When Si_As at the As core of the 30° Shockley partial dislocation in GaAs (F$\bar{4}$3m) (Burgers vector 1/6⟨112⟩, line along ⟨110⟩, glide plane (111), core structure: glide set, with its core atoms paired along the line, one defect per 16.0 Å of line) is calculated with r2SCAN (remark: this method missed its lab check in Si; includes the potential of a charged line, which depends on the cell), the binding energy to the dislocation (positive = attractive) at a Fermi level 0.1 eV above the VBM is 0.61 eV and the binding energy to the dislocation (positive = attractive) at a Fermi level 0.65 eV above the VBM is 0.61 eV.
We ran r²SCAN+rVV10 on Sr-doped tetragonal (P42/nmc) Hf$_{0.5}$Zr$_{0.5}$O$_{2}$ with Sr on 3.12% of cation sites and compensating vacancies on 1.56% of O sites (+1% biaxial strain relative to the polar phase's (001) plane, lowest-energy orientation for this phase, one Zr$_{16}$Hf$_{15}$SrO$_{63}$ SQS cell) (remark: the tetragonal cell is distorted, and is tetragonal only on average) and found that its effective coordination number of oxygen is 3.2 and its mean bond distance of O to its bonded neighbours is 2.133 angstrom.
When an adlayer of dmbd on Ru/Si-terminated CsCl-type RuSi(110) (1.7 nm² cell, dmbd: 2,3-dimethylbutadiene) is calculated with optB88-vdW//rev-vdW-DF2 (remark: not checked against measurements; a forced packing, past saturation), the mean energy of adsorption per adsorbed species at 2.9 nm⁻² (more negative = stronger binding, zero = unbound) is -0.71 eV and the mean energy of adsorption per adsorbed species at 4.1 nm⁻² (more negative = stronger binding, zero = unbound) is -0.13 eV.
We ran r²SCAN+rVV10 on Rh/β-Si$_{3}$N$_{4}$(0001) (single adatom, clean surface) (remark: the surface is metastable, as it has a lower form) and found that its shortest distance to an N atom at the transition state of the lowest-barrier hop is 2.17 angstrom, its perpendicular height at the transition state for the most favourable hop, referenced to the clean surface's highest atom is 0.58 angstrom, its q$_{Bader}$ at the saddle point of the easiest hop is 0.52 e and its adatom local spin magnetic moment, magnitude, by Hirshfeld analysis at the saddle of the minimum-barrier hop is 1.61 Bohr magnetons.
When the gas-phase silylation ScBr3 + SiH2Cl2 → Sc(SiHCl2)Br2 + HBr is calculated with PBE0-D3(BJ)//ωB97X-D3(BJ) (remark: not checked against measurements), the reaction enthalpy ΔH$_{r}$ (298 K) is 145.7 kJ mol⁻¹.
When monoclinic Hf$_{0.5}$Zr$_{0.5}$O$_{2}$, space group P21/c (+1% biaxial strain relative to the polar phase's (011) plane, lowest-energy orientation for this phase, one Hf$_{16}$Zr$_{16}$O$_{64}$ SQS cell) is calculated with r²SCAN+rVV10 (remark: not checked against measurements), the ⟨ε^S⟩, static relative permittivity is 20.2, the static permittivity normal to the film (at fixed strain, with its long axis in the film's plane and its twofold axis at about 45° to the film's normal) is 22.1, the direction-averaged optical permittivity is 4.80, the minimum principal value of the static relative permittivity tensor at fixed strain is 15.5, the intermediate principal static κ at fixed strain is 22.1 and the maximum principal value of the clamped static dielectric tensor (constant strain) is 23.0.
When an In atom (bonded to 5 O and 1 H; to 6 O without the defect; 2.11 Å from the defect) at an O vacancy holding one H (charge +1; as H on metal; the missing O was bonded to 3 In and 1 Ga; nearest metals Ga at 1.9 Å, In at 2.2 Å, In at 2.4 Å, In at 2.6 Å and Ga at 3.6 Å) in amorphous-phase InGaZnO$_{4}$ is calculated with r2SCAN (remark: such values missed their lab check, which had only other elements; a learned potential made the glass), the ¹¹⁵In quadrupole coupling C_Q (eQV_zz/h) is 182 MHz and the electric field gradient asymmetry parameter is 0.29.
When a Ga atom (neighbours O at 1.84, 1.86 and 1.94 Å; H at 1.58 Å; nearest metal Zn at 2.85 Å; 1.58 Å from the defect) at an O vacancy holding two H (charge 0; as two H on metals; the missing O was bonded to 1 In, 1 Ga and 1 Zn; nearest metals Zn at 1.5 Å, Ga at 2.0 Å, In at 2.2 Å, Ga at 2.8 Å and Zn at 3.7 Å) in amorphous In-Ga-Zn-O (In:Ga:Zn = 2:1:1) is calculated with r²SCAN ΔSCF (remark: not checked against measurements; a learned potential made the glass), the ΔBE(Ga 2p) relative to the Ga mean in the defect-free film is -0.07 eV.
We ran LAK on r²SCAN geometries on an O atom (bonded to 4 In at 2.12 to 2.44 Å) in a-InGaO (In:Ga = 3:1) (sample 4, generated by quenching, no defect introduced) (remark: such values missed their lab check; a learned potential made the glass) and found that its ¹⁷O NMR quadrupolar coupling parameter C_Q is -1.98 MHz.
When the gas-phase dissociative electron attachment e⁻ + Ti(NMe2)(OH)2 → Ti(NMe2)(OH) + OH⁻ is calculated with r²SCAN-D4//ωB97X-D3(BJ) (remark: not checked against measurements), the 0 K thermochemical threshold energy is 3.64 eV.
We ran a collision-limit estimate on PBE0-D3(BJ) on the gas-phase reaction SiF3(Me-amd) → SiF3 + Me-amd (Me-amd: N,N'-dimethylacetamidinato) (remark: not checked against measurements) and found that its log10 k$_{∞}$ (s⁻¹), upper bound, 200 °C is -29.0, its log10 k$_{∞}$ (s⁻¹), upper bound, 300 °C is -20.5 and its log10 k$_{∞}$ (s⁻¹), upper bound, 400 °C is -14.5.
We ran r2SCAN on the $\mathrm{F_{C}}$-$\mathrm{C_{Si}}$ complex in 4H-SiC (polytype 4H, defect charge +3, positions: Si (4-fold C coordination, 1.88-1.89 Å) and C (4-fold Si coordination, 1.88-1.90 Å)) (remark: such values missed their lab check; the frozen core may make Si's shifts 10 to 20% too large) and found that its initial-state Si 2p core-level binding-energy shift relative to the perfect crystal, averaged over 2 atoms 2.6 Å from the defect center is 2.12 eV, its Si 2p binding energy shift relative to defect-free bulk in the initial-state approximation (single atom 2.8 Å from the defect centre) is 2.03 eV and its initial-state Si 2p core-level binding-energy shift relative to the perfect crystal, averaged over 3 atoms 3.8 Å from the defect center is 1.14 eV.
When a Cl atom (bonded to Si of the surface) of reacted ClF3 (split into Cl (on Si) and 3 × F (on Si)) on clean NiSi(010) slab (Miller indices referred to the Pnma cell with b shortest) (adsorbate coverage of 0.89 per nm²) is calculated with r²SCAN on r²SCAN+rVV10 geometries (remark: the thin slab distorts; the surface is metastable, as it has a lower form; other products may be lower), the Q$_{Bader}$ of Cl (ground state) is -0.72 e, the Bader charge on Cl in the core-hole state, including the charge of the hole is -0.05 e and the adsorbate Bader electron gain in the core-hole state (overstates charge transfer) is 0.38.
When δ-Ni$_{2}$Si(100) slab (cell axes b < a < c) with Ni termination and a SiH adsorbate layer (slab area 1.05 × 10⁻¹⁴ cm² per cell) is calculated with optB88-vdW//rev-vdW-DF2 (remark: not checked against measurements), the adlayer formation energy per adsorbate at 1.0/nm², with gaseous SiH$_{4}$ and H$_{2}$ as reference states is -0.76 eV, the adlayer formation energy per adsorbate at 7.6/nm², with gaseous SiH$_{4}$ and H$_{2}$ as reference states is -0.85 eV, the adlayer formation energy per adsorbate at 9.6/nm², with gaseous SiH$_{4}$ and H$_{2}$ as reference states is -0.77 eV and the adlayer formation energy per adsorbate at 11.5/nm², with gaseous SiH$_{4}$ and H$_{2}$ as reference states is -0.67 eV.
We ran rev-vdW-DF2 on an ordered monolayer of the phosphonic acid C4H11O3P (R-PO(OH)2 → RPO3* + H2, R = butyl) on bare TiN(100) (3.74 molecules per nm², 1 per cell) (remark: this kind of calculation missed its lab check; such tilts were far too large) and found that its chain tilt with respect to the substrate normal is 47 deg.
When the point defect $\mathrm{Be_{C}}$ in cubic diamond (C) (overall spin moment 2 μB when the defect charge is 0, 1 μB when it is -1) is calculated with r2SCAN (remark: the spin is unsure; such values missed their lab check), the relaxation energy in charge state 0, from the equilibrium geometry of charge state -1 is 0.15 eV, the Huang–Rhys factor S for relaxation in charge state 0 from the geometry of charge state -1 is 1.5, the effective vibrational energy ħΩ of the charge 0 state along the 0/-1 configuration coordinate is 101 meV, the relaxation energy in charge state -1, from the equilibrium geometry of charge state 0 is 0.16 eV, the Huang–Rhys factor S for relaxation in charge state -1 from the geometry of charge state 0 is 1.4 and the effective vibrational energy ħΩ of the charge -1 state along the 0/-1 configuration coordinate is 115 meV.